Calculated properties

subsurface interstitial N under the Mo(111) surface, 1.9 N atoms/nm², most stable site 2.15 to 4.3 Å deep / rev-vdW-DF2 / vertical offset of N above the highest atoms of the clean substrate -4.27 Å / d_min(N–Mo) 1.95 Å / Bader charge on N -1.44 e